Computed values

PET-OMat corrected by r2SCAN, by classical dynamics run on Pr2MoO6 (space group I41/acd), temperature: 1600 finished: mean linear thermal expansion coefficient from 300 to 1600 K by molecular dynamics with a DFT-corrected potential = 13.9 ×10⁻⁶ K⁻¹